DFT results

At the linear response in PBEsol level, PrSi (No. 62) shows an electron-phonon coupling λ of 0.39.
According to linear response in r2SCAN, N2STm3 (No. 164) has an electron-phonon coupling λ of 0.26.